crystal, case, functional, remark, ⁶⁷Zn quadrupolar coupling constant C_Q [MHz]
amorphous InGaZnO4, "Zn atom (bonded to 4 O; 2.65 Å from the defect) at an O vacancy holding two H (charge +2; as one H on metal and a hydroxyl; the missing O was bonded to 1 Ga and 3 Zn; nearest metals Zn at 1.8 Å, Zn at 1.9 Å, Zn at 2.7 Å, Ga at 3.1 Å and In at 3.4 Å)", LAK on r²SCAN geometries, such values missed their lab check; a learned potential made the glass, -22.9